- InGa$_{5}$P$_{6}$ (P31m, trigonal): PET-OMAD-S (machine-learned potential) volume 21 Å³ per atom